Q: What does HSE06 on r²SCAN geometries give for an O atom (bonded to 2 In and 2 Ga; 2.59 Å from the defect) at an O vacancy holding two H (charge 0; as two H on metals; the missing O was bonded to 2 In and 1 Zn; nearest metals In at 2.0 Å, Zn at 2.1 Å, In at 2.1 Å, Zn at 3.6 Å and Zn at 3.6 Å) in amorphous InGaZnO4 with a low mass density of 5.53 g cm⁻³ (remark: such values missed their lab check; a learned potential made the glass)?
A: The C_Q(¹⁷O) is -2.78 MHz.